First-principles data

r2SCAN run on V_O near the HfSiO4/Si(001) interface, 2.7 Å into the amorphous HfSiO4 from interface 1, the upper (001) face of Si against HfSiO4, at a site bonded to 2 Hf + 1 Si (remark: one site in one model; shallow levels aren't counted; includes a wider rearrangement of the stack; a lower structure may be missing) finished: equilibrium charge state at EF = E_VBM of Si = 2 e, stable charge state with the Fermi level at the conduction band minimum of Si = 0.00 e
r2SCAN run on Si vacancy near the HfO2/Si(001) interface, 3.0 Å into the Si from interface 2, the lower (001) face of Si against HfO2, at a site bonded to 4 Si (remark: one site in one model; shallow levels aren't counted; a broken-symmetry spin state) finished: equilibrium charge state at EF = E_VBM of Si = 0.00 e, stable charge state with the Fermi level at the conduction band minimum of Si = -1 e
TASK run on missing O atom with added H near the SiO2/Si(001) interface (model 3), 0.3 Å into the Si from interface 1 (remark: one site in one model; shallow levels aren't counted) finished: equilibrium charge state at EF = E_VBM of Si = 1 e, stable charge state with the Fermi level at the conduction band minimum of Si = -1 e
HISS run on Si vacancy near the Si2N2O/Si(001) interface, 2.1 Å into the Si from interface 2, at a site bonded to 4 Si (remark: one site in one model; shallow levels aren't counted) finished: equilibrium charge state at EF = E_VBM of Si = 1 e, stable charge state with the Fermi level at the conduction band minimum of Si = -1 e